DFT results

Compound	Symmetry	System	Functional	n$_{e}$ − n$_{o}$
CdGe$_{2}$MgO$_{6}$	R3	-	DFT (PBEsol)	-0.066
α-ClCs	-	3 GPa	DFT (PBEsol)	0.000
CdMg$_{2}$S$_{3}$	I$\bar{4}$m2	-	DFT (PBEsol)	-0.015
Cl$_{3}$Cu$_{4}$I	P$\bar{4}$3m	-	DFT (PBEsol)	0.000